DFT results

Task: estimate the r2SCAN+rVV10 result for YCp3 adsorbed on hydroxylated α-Al2O3(0001), with 15.3 bridging OH per nm² (molecularly adsorbed at 0.73 per nm²).
Answer: minimum nonbonded H(ads)···O(surf) distance 2.27 Å, largest adsorption-induced change in Y-C bond length 0.059 Å and largest Δd(C-C) on adsorption 0.014 Å

Task: estimate the optB88-vdW//rev-vdW-DF2 result for the dissociation step *P2 → 2 *P on the (110) facet of CoAl terminated by both Al and Co (remark: not checked against measurements).
Answer: reaction energy with each species adsorbed separately -0.76 eV

Q: What does a collision-limit estimate on ωB97M-V//PBE0-D3(BJ) give for the gas-phase reaction TaMeCl4 → TaMeCl3 + Cl (remark: not checked against measurements)?
A: The maximum possible log10 k∞ at 200 °C, k∞ in s⁻¹ is -22.7, the maximum possible log10 k∞ at 300 °C, k∞ in s⁻¹ is -15.6 and the maximum possible log10 k∞ at 400 °C, k∞ in s⁻¹ is -10.7.

Task: estimate the RPBE + transition-state theory with r2SCAN vibrations result for the silicon vacancy (V_{Si}) in LuSi [Cmcm, no. 63] (remark: the same calculation in r2SCAN missed its lab check on diffusion in compounds; a lower path may exist).
Answer: log10(D_defect,b / cm² s⁻¹) at 300 °C -33.8

Q: What does r2SCAN+rVV10 give for the reaction O-H* + Hf(MeCp)2Me(OMe) → O-Hf(MeCp)2Me* + MeOH (Hf(MeCp)2Me(OMe) = methoxo(methyl)bis(methylcyclopentadienyl)hafnium) on amorphous Ta2O5 surface bearing 4.7 OH groups per nm² (slab cell with a surface area of 1.27 nm²) (remark: one patch of a glass that a learned potential made; the slab has a lower form)?
A: The partial charge of the reacting H atom at the transition state from Bader analysis is 0.66 e and the partial charge of the reacting Hf atom at the transition state from Bader analysis is 2.25 e.

Q: What does G0W0 from r2SCAN + r2SCAN relaxation energies give for a sulfur-for-oxygen substitution (S_{O}) in zircon-type HfSiO4 (remark: an unsure finite-size correction; the host's gap may be too narrow; not converged with the cell's size; not checked against measurements)?
A: The E(+4/+2) - E_VBM is 1.41 eV.

Q: What does B2GP-PLYP-D3(BJ)//ωB97X-D3(BJ) give for gaseous GaMe(OSiH3) (name: methyl(siloxo)gallium) (remark: not checked against measurements)?
A: The VIE is 7.80 eV, the IP_ad is 6.58 eV, the EA_vert is 1.19 eV, the adiabatic electron affinity EA_ad is 1.65 eV and the negative-ion vertical detachment energy is 2.01 eV.

Q: What does r²SCAN give for a Zn atom (bonded to 4 O; 2.55 Å from the defect) at an O vacancy holding one H (charge -1; as H on metal; the missing O was bonded to 1 In, 1 Ga and 1 Zn; nearest metals In at 1.6 Å, Ga at 1.7 Å, Zn at 2.5 Å, Zn at 2.7 Å and Ga at 3.7 Å) in amorphous InGaZnO4 (remark: not checked against measurements; a learned potential made the glass; metals trap two of the electrons, and in HSE06 such forms are almost never as stable as charge +1; without the cell's charged background, about 0.2 eV higher per unit of positive charge; with the core hole its sign may differ)?
A: The initial-state Zn 1s core-level binding energy shift relative to the Zn average in the defect-free film is 0.31 eV and the Zn 1s BE shift (initial state only, same atom, defective minus pristine) is 0.52 eV.